Crystal	Space group	System	Functional	Formation energy [eV]
Cd$_{2}$ZnSe$_{2}$Te	Cm	neutral Se monovacancy (VSe) (next to 2 Cd and 2 Zn), 36 atoms per supercell, pure elements as reference	SevenNet-l3i5+D3(BJ) (machine-learned potential)	2.7